| Crystal | Space group | Method | Calculated band-gap energy [eV] |
|---|---|---|---|
| SnCdPb$_4$Te$_6$ | P$\bar{3}$m1, No. 164 | HSE06 | 0.8 |